DFT results

Crystal, Symmetry, Method, Average DOS within approximately ±0.2 eV of the Fermi level [states/eV per atom]
Mo3Cr5, P4/mmm, BEEF-vdW, 0.723